Computed values

Q: What does a learned potential (on structures that it relaxed and DFT didn't) give for the Nb-Co-Al compound NbCoAl [P4₁22] (ion: Co, by: vacancy, directions: 1)?
A: The MLIP migration energy for vacancy-mediated Co diffusion along the most favorable pathway is 0.84 eV.